DFT results

Q: What does PBE give for HfCo₂ [No. 227]?
A: The density of states within about 0.2 eV of the Fermi energy is 1.317 states/eV per atom, the spin polarization P close to the Fermi level is -3.54 % and the maximum atom-resolved spin moment is 0.322 μB.